DFT results

Task: estimate the vdW-DF2 result for a Ru-for-Mg substitution (4-fold site) in hexagonal Mg3BN3 (site fraction 1/18) (remark: doubtful).
Answer: theoretical largest energy gap near the Fermi level 0.357 eV

Task: estimate the r²SCAN result for a neutral Y vacancy (site 2 of 2) in SrY2Te4 [P2/m] (28-atom cell, from the pure elements).
Answer: defect formation energy 7.03 eV

Q: What does r²SCAN give for the LaAg2Sn2(100) surface [I4/mmm] (thickness t = 6.8 Å)?
A: The theoretical bandgap is 0.00 eV.

Task: estimate the DSH result for a neutral C vacancy defect in Ga3SiCN3 [Pm] (simulation box of 32 atoms).
Answer: theoretical largest energy gap near the Fermi level 1.680 eV, theoretical ε(lowest unoccupied) − ε(highest occupied) 1.060 eV, total spin moment per cell 2 μ_B and maximum spin magnetic moment on a single atom 0.100 μ_B